First-principles data

Calculations on the negatively charged NV defect in cubic SiC with germanium in the cap position, a strain of (+1%, +1%, 0%) and isotopic abundances of 1.8% carbon-13 and 1.8% silicon-29 with r2SCAN hyperfine tensors yield a nuclear-spin quantum memories per color center of 0.500.

Calculations on the NV⁻ defect in diamond containing 2.4% carbon-13 and strained by (+1.5, +1.5, 0)% with r2SCAN hyperfine tensors yield a nuclear-spin quantum memories per color center of 0.983.